Computed values

crystal, space group, theory, calculated energy band gap [eV]
VSiCSn, "P3m1, No. 156", PBEsol, 0.00